{"formula": "C5H4C2H5 adsorbate layer on the rhodium (100) surface", "case": "periodic surface cell of 1.16 square nanometres", "xc": "rev-vdW-DF2", "work function Φ at 0.9 nm⁻² [eV]": 4.50, "mean atoms-in-molecules (Bader) net charge per adsorbate at 0.9 per square nanometre [e]": -0.16, "work function Φ at 1.7 nm⁻² [eV]": 4.00, "mean atoms-in-molecules (Bader) net charge per adsorbate at 1.7 per square nanometre [e]": -0.25, "work function Φ at 2.6 nm⁻² [eV]": 3.77, "mean atoms-in-molecules (Bader) net charge per adsorbate at 2.6 per square nanometre [e]": -0.30}
{"formula": "Mo/Si-terminated tetragonal MoSi2(110) with one Si atom 2.3 Å below the surface replaced by Zr", "case": "relaxed Zr position: off-site", "xc": "rev-vdW-DF2", "remark": "a host atom moved far off its site", "signed vertical distance of Zr above the clean slab's top atoms [Å]": -1.42, "Zr offset from the lattice site [Å]": 0.87, "minimum Zr–Mo interatomic distance [Å]": 2.54, "minimum Zr–Si interatomic distance [Å]": 2.69, "Bader charge on Zr [e]": 1.24, "largest atomic displacement in the host lattice [Å]": 1.23}
{"formula": "clean diamond(001)-(2×1) surface", "case": "neutral As atom on C's site, 1.01 nm² simulation cell", "xc": "RPBE//r2SCAN+rVV10", "remark": "r2SCAN+rVV10 missed its lab check; a carrier lies partly on the slab's underside; includes a rearrangement of the surface; its electronic state is in doubt; the reference's carrier lies at the surface, so it depends on that one's depth", "surface-layer segregation energy, referenced to the ninth layer, negative if favourable [eV]": -8.67, "energy change on moving the atom from the ninth to the third layer, beneath a dimer row [eV]": -1.36}
{"formula": "SiCl4* → SiCl3* + Cl* step on CsCl-type RuSi(110) with Ru/Si termination and 16.5 Ru atoms nm⁻² of precoverage", "case": "periodic surface cell of 0.97 square nanometres", "xc": "rev-vdW-DF2", "remark": "this method missed its lab check on clean surfaces' barriers; the program warned about an electronic state; the saddle is mainly another motion than the bond's breaking; it binds differently on the clean surface; DFT didn't follow the whole path; the clean surface's value is doubtful; further bonds break past the saddle", "transition-state energy relative to that on the clean surface, both referenced to the gas phase [eV]": -0.84}
{"formula": "α-Al2O3", "sg": "R-3c, #167", "case": "Y_Al-Zr_Al associate, most stable geometry for each charge state", "xc": "r2SCAN meta-GGA", "remark": "not checked against measurements", "minimum eigenvalue of the elastic dipole tensor P(q = +1), electron chemical potential at the VBM (positive for a defect that expands the host) [eV]": 32.2, "P2 (principal elastic dipole components ordered P1 ≤ P2 ≤ P3, positive = expansive), q = +1, EF = E_VBM [eV]": 41.0, "largest principal value of the elastic dipole tensor in charge state +1 with the Fermi level at the VBM (positive for lattice expansion) [eV]": 41.0}
{"formula": "the reaction IrCp(CO)2* → Ir(cyclo[CCHCHCHCH])(CO)2* + H* on Ir(111) precovered with 5.6 NH per nm²", "case": "1.61 nm² cell", "xc": "RPBE//rev-vdW-DF2", "remark": "the layer has a lower arrangement that the search missed; counts from the reactant's rearranged layer; the top may be too high, as its layer is in a higher form than the reactant's; the search may have missed a lower arrangement of the layer; it binds differently on the clean surface", "transition-state energy relative to that on the clean surface, both referenced to the gas phase [eV]": 1.92}
{"formula": "NbBr5 adsorbed on the CH3-precovered Si-terminated NbSi2(10-12) surface (6.5 CH3/nm²)", "case": "periodic surface cell of 1.53 square nanometres", "xc": "r2SCAN+rVV10//rev-vdW-DF2", "remark": "the same calculation in rev-vdW-DF2 missed its lab check on clean surfaces; the surface itself rearranges; includes a transfer of charge that depends on the cell, and is probably overstated; it may split as it lands; an adsorbed state may be short-lived; may include a further rebuilding of the surface; it binds differently on the clean surface", "weakening of adsorption relative to the clean surface (positive if weaker) [eV]": 1.76}
{"formula": "sinoite (Si2N2O)", "case": "Ni_i diffusion, path: the lowest for long-range travel along one line, charge +1", "xc": "r2SCAN meta-GGA", "remark": "not checked against measurements", "activation energy for migration [eV]": 0.19}
{"formula": "NiGe", "sg": "Pnma, #62", "case": "MnP-type phase, lattice parameters b < a < c, shear deformation in the (010)[100] system with relaxation of the other stresses", "xc": "r2SCAN meta-GGA", "remark": "not checked against measurements", "shear strain (engineering) at peak stress [%]": 18.6}
{"formula": "rutile SnO2", "sg": "P42/mnm, #136", "case": "point defect Tc_Sn, charge 0, spin 3/2, about D2h symmetry, nucleus: O with 3 Sn at 2.06 Å, 4.26 Å from the atom with the most spin, mean of 8 alike", "xc": "DD-PBE0 on HSE06 geometries", "isotropic hyperfine interaction with the oxygen-17 nucleus [MHz]": -0.56, "¹⁷O dipolar hyperfine coupling T (A∥ = a_iso + 2T) [MHz]": -0.21, "¹⁷O quadrupole coupling constant [MHz]": 6.65, "net spin within the atom's Voronoi cell [electrons]": 0.002}
{"formula": "silicon-rich hydrogenated amorphous silicon nitride (SiN:H) with 13% H (modelled as Si52N56H16)", "case": "reaction Si-N + HCl → Si-Cl + H-N of one molecule with one Si-N bond, lowest found in a search over such bonds", "xc": "PBE0-D3(BJ) on r2SCAN+rVV10 geometries", "remark": "the same calculation in r2SCAN+rVV10 missed its lab check on reaction energies; the glass is a bond-switching model", "reaction energy relative to the gas-phase molecule and the pristine glass (negative = exothermic) [eV]": -1.14}
{"formula": "bare Co(0001)", "case": "ordered monolayer of the phosphonic acid C12H11O3P (R-PO(OH)2 → RPO3H* + ½ H2, R = biphenyl-4-yl), 3.17 molecules per nm², 1 per cell", "xc": "r2SCAN+rVV10 on rev-vdW-DF2 geometries", "remark": "this kind of calculation missed its lab check; such changes were mostly too negative", "change in work function after coating (Δφ) [eV]": -1.68}
{"formula": "Ge(100)-(2×1):H with one H per dimer atom", "case": "etch step (*Ge)2(*GeH)Ge(NH2) + HCl(g) → (*Ge)2GeCl(NH2) + *GeH2 (HCl breaking the Ge-Ge dimer bond), lateral cell size: 1.28 nm²", "xc": "r2SCAN+rVV10", "remark": "a proton is already shared or passed in the adsorbed state", "zero-point energy term ΔZPE in the reaction barrier from the adsorbed state [eV]": -0.21, "zero-point energy term in the adsorption energy of the pre-reaction complex [eV]": 0.18}
{"formula": "MgCp2 adsorbed on bare TiN(111), ending in Ti", "case": "not dissociated, surface concentration 1.08E14 cm-2", "xc": "r2SCAN+rVV10", "remark": "partly dissociated, with a bond stretched by over 18%; may include a change of the slab's magnetic state; the slab's magnetism is unchecked; the slab's magnetism is probably much exaggerated; at best metastable, as a reacted form is lower in r2SCAN+rVV10", "length of the shortest adsorbate-to-surface Mg-Ti bond [Å]": 2.71, "length of the shortest adsorbate-to-surface C-Ti bond [Å]": 2.10, "length of the shortest adsorbate-to-surface H-Ti bond [Å]": 1.94, "largest Mg-C bond length change upon adsorption [Å]": 2.517, "largest-magnitude change in C-C bond length on adsorption (signed) [Å]": 0.123, "largest C-H bond length change upon adsorption [Å]": 0.101}
{"formula": "amorphous indium gallium zinc oxide with an atomic ratio of In:Ga:Zn = 1:2:1", "case": "99 O atoms, pristine, quenched model 6", "xc": "r2SCAN meta-GGA", "remark": "such values missed their lab check; a learned potential made the glass", "¹⁷O C_Q magnitude averaged over all sites [MHz]": 4.35, "magnitude of the ¹⁷O quadrupole coupling constant C_Q averaged over the 71 atoms with 3 metal nearest neighbors [MHz]": 4.99, "magnitude of the ¹⁷O quadrupole coupling constant C_Q averaged over the 28 atoms with 4 metal nearest neighbors [MHz]": 2.74}
{"formula": "monoclinic ZrO2", "sg": "P21/c, #14", "case": "La_Zr-N_O associate, charge -1, spin 1/2, on the O site with 4 Zr at a mean 2.21 Å, about C1 symmetry, nucleus: Zr with 6 O at 2.05 to 2.36 Å and 1 N at 2.19 Å, 2.19 Å from the atom with the most spin", "xc": "PBEsol on HSE06 geometries", "remark": "this charge is never the stable one", "quadrupole interaction constant eQV_zz/h for zirconium-91 [MHz]": -30.7, "net spin within the atom's Voronoi cell [electrons]": -0.003}
{"formula": "bare Ti(0001) substrate", "case": "ordered monolayer of the phosphonic acid C8H19O3P (R-PO(OH)2 → RPO3H* + ½ H2, R = octyl), packing density 4.49 molecules/nm², 1 per supercell", "xc": "rev-vdW-DF2", "remark": "not checked against measurements; r2SCAN+rVV10's magnetism here may be an artefact", "surface work function prior to functionalisation [eV]": 4.58}
{"formula": "gas-phase reaction MoH2Cp2 + Si(OOH)(OSiH3)3 → MoH(OOSi(OSiH3)3)Cp2 + H2", "case": "second reactant: a molecular model of a hydroperoxide; surface modeled: silica", "xc": "r2SCAN-D4//ωB97X-D3(BJ)", "remark": "not checked against measurements; another of the model's groups binds in the highest saddle, which may lie too low", "enthalpy of activation at 298 K (singlet pathway, from separated reactants) [kJ/mol]": 113.3}
{"formula": "the transition state of the gas-phase protolysis GeCl3I + HI → GeCl2I2 + HCl", "case": "singlet path", "xc": "ωB97X-D3(BJ)", "r(Ge–Cl) for the bond being broken [Å]": 2.39, "Mayer bond order for the Ge-Cl bond being cleaved": 0.61, "r(H–I) for the bond being broken [Å]": 1.96, "Mayer bond order for the H-I bond being cleaved": 0.40, "interatomic distance R(Ge-I) of the incipient bond [Å]": 2.82, "Mayer bond order of the developing germanium–iodine bond": 0.64}
{"formula": "wurtzite ZnO", "sg": "P63mc, #186", "case": "Ga_Zn-Va_Zn associate, most stable geometry for each charge state", "xc": "HSE06 hybrid DFT", "remark": "not checked against measurements", "minimum eigenvalue of the elastic dipole tensor P(q = -1), electron chemical potential at the VBM (positive for a defect that expands the host) [eV]": -0.1, "P2 (principal elastic dipole components ordered P1 ≤ P2 ≤ P3, positive = expansive), q = -1, EF = E_VBM [eV]": 0.7, "largest principal value of the elastic dipole tensor in charge state -1 with the Fermi level at the VBM (positive for lattice expansion) [eV]": 0.9}
{"formula": "LuPdGe", "sg": "Imm2, #44", "case": "a < c < b", "xc": "r2SCAN meta-GGA", "a-axis length [Å]": 4.321, "lattice constant b [Å]": 20.445, "c-axis length [Å]": 7.534}
{"formula": "α-Ga2O3 (R-3c) with Si on 6.25% of the Ga sites (2.6×10²¹ cm⁻³)", "case": "periodic array of neutral dopants, at the undoped r2SCAN lattice", "xc": "r2SCAN meta-GGA", "remark": "the same calculation in HSE06 missed its lab check", "relative change in optical effective mass due to spin-orbit coupling for the undoped host with rigid bands at the same electron density [%]": 0.0}
{"formula": "Al(CH3CH(CH2)CH3)3Br on Al-terminated D0_23 ZrAl3(110)", "xc": "rev-vdW-DF2", "remark": "this method missed its lab check", "E_form using solid Al and HBr, CH4 and H2 gases as references [eV]": 4.89}
{"formula": "GeS2 (amorphous)", "case": "reaction S-S + CH3OH → S-OCH3 + H-S of one molecule with one S-S bond, at one 2.06 Å bond picked for a low transition state, with the attacked S bonded to 1 S and 1 Ge, and the leaving S to 1 S and 1 Ge at an angle of 100° to the bond, in the product", "xc": "r2SCAN+rVV10", "remark": "a learned potential made the glass; other bonds change too", "net charge on the attacked S by Bader partitioning [e]": 0.20, "Bader effective charge of the departing S atom [e]": -0.28, "Bader charge on the O atom of the molecule [e]": -1.08, "Bader charge q(H) of the transferred atom [e]": -0.01}
{"formula": "interstitial H near the interface of amorphous Al2O3 on SnO(001)", "case": "4.9 Å into the amorphous Al2O3 from interface 2, bonded to 1 O at charge +1, bonded to 2 Al at charge -1, Fermi level at the VBM of SnO, against H2 molecules", "xc": "HSE06+D3(BJ)", "remark": "one site in one model; not checked against measurements", "formation energy of the defect with charge q = +1 [eV]": 0.53, "formation energy of the defect with charge q = 0 [eV]": 2.25}
{"formula": "0.781 at.% S-substituted Si (Fd-3m, impurity density 3.9×10²⁰ cm⁻³)", "case": "periodic dopants in the neutral charge state, lattice vectors of the r2SCAN-relaxed undoped host, spin-orbit effects omitted", "xc": "TASK on r2SCAN geometries", "remark": "not checked against measurements; its carriers are neither clearly free nor bound", "calculated average energy of the dopant-induced band in the gap above Ev [eV]": 0.90, "calculated lowest energy of the dopant-induced band in the gap, referenced to the top of the valence band [eV]": 0.58, "calculated upper edge of the in-gap impurity band relative to the VBM [eV]": 1.01, "in-gap impurity band filling [%]": 96, "weight of the in-gap impurity states on the S site [%]": 14, "contribution from the neighbours of S to the impurity band in the band gap [%]": 34}
{"formula": "hexagonal La2O3", "sg": "P-3m1, #164", "case": "Sr_La-H_i associate, q = -1, S = 1/2, approximate Cs symmetry", "xc": "HSE06 hybrid DFT", "remark": "this charge is never the stable one", "net spin magnetization summed over all H sites [electrons]": 0.66, "net spin magnetization summed over all La sites [electrons]": 0.00, "net spin magnetization summed over all O sites [electrons]": 0.34, "net spin magnetization summed over all Sr sites [electrons]": 0.00}
{"formula": "Zn2SnO4", "sg": "P4122, #91", "case": "point defect Sc_Sn", "xc": "r2SCAN with HSE06 band edges", "remark": "this method missed its lab check", "q_max (stable charge states) [e]": 1, "lowest stable net charge [e]": -1}
{"formula": "amorphous indium gallium zinc oxide with an atomic ratio of In:Ga:Zn = 1:3:6", "case": "O atom (of a hydroxyl; neighbours Zn at 1.96 Å (which has 4 O), Zn at 2.00 Å (4 O), Zn at 2.21 Å (4 O); H at 0.979 Å; 0.98 Å from the defect) at interstitial H (charge +1; as a hydroxyl; nearest metals Zn at 2.4 Å, Zn at 2.4 Å, Zn at 2.6 Å, Ga at 2.8 Å and Zn at 2.8 Å), 1 eV smearing, energy calibration from the experimental ZnO peak position", "xc": "LAK with a full core hole on r2SCAN geometries", "remark": "not checked against measurements; a learned potential made the glass; includes a lasting rearrangement of the glass", "maximum cross section σ_max of the sole O K-edge absorption peak [Mb]": 1.44}
{"formula": "amorphous Si3N4 with 4.3 NH2 and 4.3 NH per nm²", "case": "etch step (*N)2(*NH)Si(OH) + H2O(g) → (*N)(*NH)Si(OH)2 + *NH (H2O breaking the Si-N back bond (to *N), with a neighbouring group of the surface as the proton's relay), at the Si that starts bonded to O at 1.64, N at 1.71, N at 1.79 and N at 1.86 Å, whose 1.86 Å bond breaks, 1.16 nm² cell", "xc": "HSE06-D3(BJ)//r2SCAN+rVV10", "remark": "not checked against measurements; its edge-sharing tetrahedra may be unusually reactive; one patch of a glass that a learned potential made; one site of one small amorphous model; the surface is metastable, as it has a lower form", "ΔE_rxn from isolated reactants to product [eV]": -1.85}
{"formula": "amorphous GeSe2", "case": "reaction Ge-Se + H2S → Ge-SH + H-Se of one molecule with one Ge-Se bond, at one 2.36 Å bond picked as typical, with the attacked Ge bonded to 4 Se, and the leaving Se to 2 Ge at an angle of 102° to the bond, at the transition state", "xc": "r2SCAN+rVV10", "remark": "a learned potential made the glass", "imaginary wavenumber ν̃‡ with the spectator glass atoms fixed [cm-1]": 136, "distance between the attacked Ge and the leaving Se [Å]": 2.84, "r(Ge_attacked–S_molecule) [Å]": 2.36, "distance of the transferred hydrogen atom from the molecule's sulfur atom [Å]": 1.45, "leaving Se–transferred H separation [Å]": 2.01}
{"formula": "reaction Ti(N(CH3)2)2Cl2* → Ti(CH3NCH2)(N(CH3)2)Cl2* + H* on Si-terminated C54-TiSi2(111) precovered with 3.7 N(CH3)2 per nm²", "case": "periodic surface cell of 1.36 square nanometres", "xc": "rev-vdW-DF2", "remark": "this method missed its lab check on clean surfaces' barriers", "reaction barrier measured from the adsorbed reactant [eV]": 1.61, "apparent activation energy relative to the gas-phase reactant [eV]": 1.13}